Calculations on PbReSe$_4$ (P3m1) (pressure: 0.5 GPa) with rev-vdW-DF2 yield an average DOS within approximately ±0.2 eV of the Fermi level of 0.770 states/eV per atom, a spin polarization near E$_F$ of 15.48 % and a largest atomic spin magnetic moment of 0.736 μB.
With SCAN, we obtain for Al$_2$CoIr (Fm-3m) an average DOS within approximately ±0.2 eV of the Fermi level of 0.370 states/eV per atom and a mean Fermi speed of 3.379 10⁵ m/s.
Calculations on Hg$_3$Sb (Pmmm) (pressure: 4 GPa) with SCAN yield an average DOS within approximately ±0.2 eV of the Fermi level of 0.392 states/eV per atom and a mean Fermi speed of 9.661 10⁵ m/s.
Calculations on CoMnPd$_3$Pt$_3$ (Pmm2) (+6.75% shear deformation between [010] and [100]) with PBE yield an average DOS within approximately ±0.2 eV of the Fermi level of 1.107 states/eV per atom, a spin polarization near E$_F$ of -31.36 %, a largest atomic spin magnetic moment of 3.857 μB, an E$_{strained}$ − E$_{unstrained}$ of 22.85 meV/atom and a τ of 7.302 GPa.
With PBE, we obtain for AlN$_3$Ti$_2$ (P-3m1) an average DOS within approximately ±0.2 eV of the Fermi level of 0.268 states/eV per atom, a polycrystalline shear modulus in the Voigt-Reuss-Hill approximation of 182.5 GPa, a polycrystalline Young's modulus (Hill) of 445.0 GPa, an elastic constant C$_{11}$ of 504.9 GPa, an elastic constant C$_{12}$ of 155.5 GPa and an elastic constant C$_{13}$ of 130.3 GPa.
Calculations on NbO$_6$Sr$_2$Ti (P4/mmm) with PBE yield an average DOS within approximately ±0.2 eV of the Fermi level of 0.203 states/eV per atom.
Calculations on LaNdCuO4 (I4mm) with LDA (remark: doubtful) yield an average DOS within approximately ±0.2 eV of the Fermi level of 1.553 states/eV per atom.
With PBE, we obtain for FeNi$_3$ (Pmmn) (+3% shear deformation between [100] and [001]) an average DOS within approximately ±0.2 eV of the Fermi level of 0.883 states/eV per atom, a spin polarization near E$_F$ of -63.50 %, a largest atomic spin magnetic moment of 2.892 μB, an E$_{strained}$ − E$_{unstrained}$ of 1.921 meV/atom and a τ of 2.150 GPa. As measured, unstrained FeNi3 (Pm-3m) has an ordered moment of 3 μB (for Fe, ordered alloy, approximate value, neutron scattering).
With optB88-vdW, we obtain for Pt$_3$Zn$_5$ (Pmm2) an average DOS within approximately ±0.2 eV of the Fermi level of 0.327 states/eV per atom.
Calculations on Pd3IrPt2Ge3 (Pm) with PBEsol+SOC yield an average DOS within approximately ±0.2 eV of the Fermi level of 0.316 states/eV per atom.
With PBEsol, we obtain for CNdRh$_3$ (Pm-3m) (remark: doubtful) an average DOS within approximately ±0.2 eV of the Fermi level of 5.032 states/eV per atom.
Calculations on HfN$_5$Ti$_2$Zr$_2$ (R3m) (+1.5% (0001) biaxial strain) with PBE yield an average DOS within approximately ±0.2 eV of the Fermi level of 0.386 states/eV per atom.
With PBE, we obtain for Ni$_3$PtSi$_4$ (P4/mmm) an average DOS within approximately ±0.2 eV of the Fermi level of 0.310 states/eV per atom.
With r2SCAN+D4, we obtain for silicon carbide (SiC) (Pmma) (pressure: 2 GPa) an average DOS within approximately ±0.2 eV of the Fermi level of 0.181 states/eV per atom and a mean Fermi speed of 8.813 10⁵ m/s.
Calculations on CuO$_4$Sn$_3$ (P4mm) (+1% (001) biaxial strain) with LDA yield an average DOS within approximately ±0.2 eV of the Fermi level of 0.226 states/eV per atom.
With PBEsol, we obtain for N$_3$Nb$_2$Zr (P-3m1) an average DOS within approximately ±0.2 eV of the Fermi level of 0.421 states/eV per atom.
With r2SCAN+rVV10, we obtain for S$_6$SnWZr (P3m1) (in the unit cell of SnZrWSe$_6$) an average DOS within approximately ±0.2 eV of the Fermi level of 0.238 states/eV per atom.
With PBEsol, we obtain for Cu3Sn (Pmmn) an average DOS within approximately ±0.2 eV of the Fermi level of 0.275 states/eV per atom.
With LDA, we obtain for Si$_4$TaZr (F222) (in the unit cell of TiTaSi$_4$) an average DOS within approximately ±0.2 eV of the Fermi level of 0.196 states/eV per atom.
With BLYP, we obtain for a two-dimensional (2D) nanosheet of tantalum ditelluride (TaTe$_2$) an average DOS within approximately ±0.2 eV of the Fermi level of 0.773 states/eV per atom.
With PBEsol, we obtain for ordered TiSi$_{0.75}$Ge$_{0.25}$ (P2/m) an average DOS within approximately ±0.2 eV of the Fermi level of 0.518 states/eV per atom.
With PBEsol, we obtain for NScZr$_3$ (Pm-3m) (pressure: 1.5 GPa) an average DOS within approximately ±0.2 eV of the Fermi level of 0.908 states/eV per atom.
With LDA (VWN), we obtain for AgMn$_2$Zn (P4/mmm) (remark: not the ground state) an average DOS within approximately ±0.2 eV of the Fermi level of 0.942 states/eV per atom, a mean Fermi speed of 3.232 10⁵ m/s, a spin polarization near E$_F$ of -68.34 % and a largest atomic spin magnetic moment of 3.331 μB.
Calculations on HfTa (Cmmm) with PBEsol yield an average DOS within approximately ±0.2 eV of the Fermi level of 1.598 states/eV per atom and a mean Fermi speed of 4.277 10⁵ m/s.